First-principles data

At the r²SCAN+rVV10 level, 1L Ga2S2Se (α-In2Se3 prototype, bottom→top S-Ga-S-Ga-Se) (the polar form is the one with its fourfold metal below, uniform polarization reversal at fixed lattice, starting with the fourfold metal below and sixfold above, s is the path length over all atoms) (remark: not checked against measurements) shows an E(s) − E(0) at s = 0.35 Å of 6.7 meV per 5-atom cell, an E(s) − E(0) at s = 0.67 Å of 19.7 meV per 5-atom cell, an E(s) − E(0) at s = 0.99 Å of 36.5 meV per 5-atom cell, an E(s) − E(0) at s = 1.31 Å of 51.6 meV per 5-atom cell, an E(s) − E(0) at s = 1.72 Å of 66.3 meV per 5-atom cell and an E(s) − E(0) at s = 2.07 Å of 74.9 meV per 5-atom cell.